Calculated properties

With r²SCAN, we obtain for Sc₈CoCu₂ [C2/m, No. 12] a principal component of the electric field gradient at the cobalt site of -2.73 ×10²¹ V/m², an EFG asymmetry parameter η at the Co site of 0.61, a magnitude of e²qQ/h at the Co site of 27.7 MHz, a maximum cobalt nuclear quadrupole resonance (NQR) frequency of 5.69 MHz, a principal component of the electric field gradient at the copper site of -4.06 ×10²¹ V/m² and an EFG asymmetry parameter η at the Cu site of 0.43.
With r²SCAN, we obtain for NdFe₄Al₈ [I4/mmm, No. 139] a principal component of the electric field gradient at the iron site of -2.54 ×10²¹ V/m² and an EFG asymmetry parameter η at the Fe site of 0.27.
With r²SCAN+rVV10, we obtain for platinum ditelluride [P3̄m1, No. 164] a principal component of the electric field gradient at the tellurium site of -1.68 ×10²¹ V/m² and an EFG asymmetry parameter η at the Te site of 0.00.
With r²SCAN+U+rVV10, we obtain for TlCaVBr₆ [C2/c, No. 15] a principal component of the electric field gradient at the thallium site of -1.46 ×10²¹ V/m², an EFG asymmetry parameter η at the Tl site of 0.33, a principal component of the electric field gradient at the calcium site of 0.81 ×10²¹ V/m², an EFG asymmetry parameter η at the Ca site of 0.36, a magnitude of e²qQ/h at the Ca site of 0.794 MHz and a maximum calcium nuclear quadrupole resonance (NQR) frequency of 0.168 MHz.